DFT results

Compound  Space group  System  lab value  Theory  Remark  net magnetic moment μ [Bohr magnetons per atom]
beta-MnO<sub>2</sub>  -  -  -  r²SCAN  not the ground state  1.0
orthorhombic Ca<sub>2</sub>Co<sub>2</sub>O<sub>5</sub>  Pbam, No. 55  -  -  HSE  -  0.4
monoclinic MnNi<sub>3</sub>F<sub>8</sub>  P2/m, No. 10  -1.6% equibiaxial strain in (001)  -  LDA+U  -  0.2
CoAu2Ag  Pmm2  -  -  GGA-PBE  -  0.4
rhombohedral RuCo<sub>3</sub>Si<sub>4</sub>  R3, No. 146  +3.6% [1-100]/[0001] shear strain  -  GGA-PBEsol  -  0.1
Pr3InO  Pm-3m  -  -  WC  -  1.4
hexagonal CrFeNi<sub>2</sub>P<sub>2</sub>  P-62m, No. 189  biaxially strained by +3% in the (0001) plane, cell otherwise fixed  -  GGA-PBE  -  0.7
orthorhombic MnPdCoCu<sub>5</sub>  Pmm2, No. 25  -  -  GGA-PBE  -  0.6
alpha′-CoFe  -  uniaxially strained by +0.8% along [001]  unstrained CoFe (Pm-3m): saturation moment per atom = 2.5 μB (0 K)  LDA  -  2.1
LiCrTiO4  Imma  -  -  LDA  -  0.0
orthorhombic MnFeP<sub>2</sub>  Pmn2<sub>1</sub>, No. 31  +4.5% [001]/[100] shear strain  -  GGA-PBEsol  -  0.2
tetragonal Mn<sub>2</sub>PdZn  P4/mmm, No. 123  -  -  WC  -  0.0